First-principles data

- nitrogen on the oxygen site near the interface of a-HfO2 on a-InGa3Zn2O8, a-InGa3Zn2O8 side, 2.3 Å from interface 1, local coordination 2 Ga + 1 In: HSE (remark: one site in one model; the glass itself may hold the carrier; includes a wider rearrangement of the stack; not converged with the cell's size; this method missed its lab check; includes rebonding) vertical trap level E_T − E_V(a-InGa3Zn2O8) for charge 0 → -1 3.88 eV, Franck-Condon shift in the final state of the 0 → -1 charge transition 1.36 eV, vertical trap level E_T − E_V(a-InGa3Zn2O8) for charge -1 → 0 0.69 eV, Franck-Condon shift in the final state of the -1 → 0 charge transition 1.84 eV, offset ΔQ of the potential energy minima in the configuration coordinate diagram, 0/-1 18.4 amu^½ Å